Calculated properties

[HSE06] TiZrSSe3 (space group P3m1) (remark: doubtful: it includes the strain energy of another functional's geometry): formation energy = -1.45 eV/atom
[PET-MAD-S 1.6 (machine-learned potential)] α-ZrSi (space group Pnma, #62): formation energy = -1.00 eV/atom; vs expt.: formation enthalpy -37 kcal/mol (FeB type, 298 K)
[r²SCAN] LiTaRuPb (space group F-43m, #216): formation energy = -0.11 eV/atom
[r²SCAN] Mo2IrSi3 (space group P4/mmm, #123): formation energy = -0.20 eV/atom
[rSCAN] Cd3PClI2 (space group Pm, #6) (remark: doubtful: it includes the strain energy of another functional's geometry): formation energy = -0.70 eV/atom
[LDA] RbYO2 (space group P63/mmc, #194) (remark: doubtful: it includes the strain energy of another functional's geometry): formation energy = -3.05 eV/atom
[optPBE-vdW] Cd2ZnSeTe2 (space group C222, #21): formation energy = -0.40 eV/atom
[mBEEF] Ti2CuAl5 (space group Cmmm, #65) (remark: doubtful: it includes the strain energy of another functional's geometry): formation energy = -0.46 eV/atom
[WC] CaZnGe (space group F-43m): formation energy = -0.39 eV/atom
[HSE06] Cs5HF4 (space group C2/m, #12) (remark: doubtful: it includes the strain energy of another functional's geometry): formation energy = -2.21 eV/atom
[PBEsol] Ag2Pt5Cu (space group I4/mmm, #139): formation energy = 0.01 eV/atom
[PBEsol] Ca5MgSe6 (space group Cm, #8): formation energy = -1.63 eV/atom
[PET-OMAD-S (machine-learned potential)] InGa2P2As (space group Imm2): formation energy = -0.30 eV/atom
[r²SCAN] BeHg2ZnTe4 (space group R3m, #160): formation energy = -0.29 eV/atom
[PET-OMAD-S+D3(BJ) (machine-learned potential)] InGaS3 (space group Cmc21, #36): formation energy = -0.75 eV/atom
[BEEF-vdW] BaSiP2O8 (space group C2/m, #12): formation energy = -2.64 eV/atom
[PBEsol] BaSrAuBi (space group F-43m, #216): formation energy = -0.85 eV/atom
[PBEsol] TbSF (space group P4/nmm): formation energy = -3.01 eV/atom
[LDA] AgGa3 (space group P4/mmm): formation energy = 0.04 eV/atom
[HSE06] ThSF2 (space group Pmmn): formation energy = -3.53 eV/atom
[TPSS] IrPtRu2Ni4Si4 (space group I4mm, #107) (remark: doubtful: it includes the strain energy of another functional's geometry): formation energy = -0.53 eV/atom
[r²SCAN] Co4AlIn2Ge (space group Pmmm, #47): formation energy = 0.05 eV/atom
[r²SCAN] Na2HgSnS3Te (space group Cm, #8): formation energy = -0.72 eV/atom
[N12] C5Sn3 (space group R3m, #160): formation energy = 1.36 eV/atom
[HSE06] Nb9FeRu2 (space group C2/m, #12): formation energy = -0.12 eV/atom
[vdW-DF] ordered Sc0.5In0.25Al0.25N (space group C2/m, #12) (remark: doubtful: it includes the strain energy of another functional's geometry): formation energy = -1.29 eV/atom
[AM05] HfCuNi (space group I4mm, #107): formation energy = -0.35 eV/atom
[WC] Au7Si (space group Fm-3m): formation energy = 0.07 eV/atom
[optPBE-vdW] Na2YScSe2S2 (space group P2/m): formation energy = -1.85 eV/atom
[MACE-MPA-0 (machine-learned potential)] SrNb2O6 (space group C2/m, #12): formation energy = -2.95 eV/atom
[PBEsol] Sr2OS (space group R-3m, #166): formation energy = -2.41 eV/atom
[SevenNet-0 (machine-learned potential)] Cu5InF8 (space group I-4, #82): formation energy = -1.37 eV/atom